First-principles data

Q: What does PBEsol give for S8 Sn2 V1 W1 (#12) (-0.75% [010] uniaxial strain)?
A: The cell length a is 12.30 Å, the unit cell dimension b is 7.532 Å, the lattice parameter c is 6.552 Å, the ρ is 4.667 g/cm³, the mean nearest-neighbour (NN) spacing is 2.397 Å and the shortest center-to-vertex distance in the Sn coordination polyhedron is 2.601 Å.

Task: estimate the PBEsol result for H2 Ti1 Zr1 (#47) (+3% [010] uniaxial strain).
Answer: cell length a 3.021 Å, unit cell dimension b 3.192 Å, lattice parameter c 4.684 Å, ρ 5.189 g/cm³, mean nearest-neighbour (NN) spacing 1.909 Å and shortest center-to-vertex distance in the Zr coordination polyhedron 2.018 Å

Q: What does PBEsol give for HfSn3O8 (P2/m) (-1.2% biaxial strain in the (001) plane)?
A: The cell length a is 4.733 Å, the unit cell dimension b is 3.167 Å, the lattice parameter c is 9.730 Å, the ρ is 7.543 g/cm³, the mean nearest-neighbour (NN) spacing is 2.062 Å and the shortest center-to-vertex distance in the Hf coordination polyhedron is 2.061 Å.

Q: What does LDA give for Cd2 S1 Te2 Zn1 (#44) (+2% (001) biaxial strain)?
A: The cell length a is 4.318 Å, the unit cell dimension b is 4.379 Å, the lattice parameter c is 17.57 Å, the ρ is 5.773 g/cm³, the mean nearest-neighbour (NN) spacing is 2.573 Å and the shortest center-to-vertex distance in the Cd coordination polyhedron is 2.541 Å.